Simulation summary

| Formula | Symmetry | Case | Functional | Remark | Formation enthalpy [eV/atom] |
|---|---|---|---|---|---|
| Sc-Co-Cu compound Sc3CoCu2 | Cmmm | - | MACE-MPA-0 (machine-learned potential) | - | -0.3 |
| ordered PtS0.8Se1.2 | P3m1 | - | LDA | doubtful: it relaxed to a cell whose proportions differ from the given one's by over 8% | -0.5 |
| Au-Cu-Li-Zn compound Au4Cu2LiZn2 | C2/m | - | PET-OMAD-S (machine-learned potential) | - | -0.2 |
| Tl3Sb2AsTe6 | C2/m | - | HSE06 | - | -0.2 |
| PtTeCl2 | P-1 | free-standing 2D crystal, 1L nanosheet | r2SCAN | doubtful: it includes the strain energy of another functional's geometry | -0.6 |
| AgYCaSrSe4 | P2/m | - | MS-PBEl | - | -1.6 |
| Ni-Pd-Au-Sn compound NiPdAu4Sn8 | C2/m | - | PBEsol | - | -0.2 |
| YKSiSe2S2 | P2_1 | - | HSE06 | - | -1.5 |
| PtPdS4 | C2/m | - | LDA | doubtful: it includes the strain energy of another functional's geometry | -0.4 |
| ordered Hf1.5Ti0.5IrAl8 | I4mm | - | PBEsol | - | -0.5 |
| ordered CdSiP1.5As0.5 | C2 | - | LDA | doubtful: it includes the strain energy of another functional's geometry | -0.2 |
| Sr-Cu compound Sr2Cu | I4/mmm | - | HSE06 | doubtful: it includes the strain energy of another functional's geometry | 0.0 |
| ordered Zn0.5Cd1.5GaNO2 | P1 | - | SevenNet-l3i5 (machine-learned potential) | - | -0.9 |
| Sr-Au-Zn compound SrAu3Zn2 | P6/mmm | - | PET-OMAD-S (machine-learned potential) | - | -0.5 |
| Ba2PtAs2 (barium platinum arsenide) | C2/m | - | r2SCAN | - | -1.2 |
| Ag2GeSTe2 | Cmc2_1 | - | HSE06 | - | -0.2 |
| InGeTe2 | R-3m | - | PBEsol | - | -0.2 |
| OsRuBa6N6O | R3 | - | SevenNet-0 (machine-learned potential) | - | -0.8 |
| ordered Mo0.5W0.5Pt | C2/m | - | TPSS | doubtful: it includes the strain energy of another functional's geometry | -0.3 |
| MgZrO3 (magnesium zirconium oxide) | I4/mcm | - | HSE06 | - | -2.9 |
| Zr2WTiTe8 (zirconium tungsten titanium telluride) | C2/m | free-standing 2D crystal, 1L nanosheet | optB86b-vdW | doubtful: it includes the strain energy of another functional's geometry | -0.4 |
| SnGePb3Si3 | Cm | - | PBEsol | - | 0.3 |
| Hf-Ru-Rh compound Hf2RuRh | Fm-3m | - | LDA | doubtful: it includes the strain energy of another functional's geometry | -0.8 |
| Li2HPS4 | P1 | - | PET-OMAD-S (machine-learned potential) | - | -0.7 |